Calculated properties

Formula  Symmetry  Functional  O–Se nearest-neighbor distance [Å]  Cu–O nearest-neighbor distance [Å]  Cu–Pd nearest-neighbor distance [Å]
tetragonal CuOPdSe  P4/nmm  r²SCAN  1.70  1.84  2.64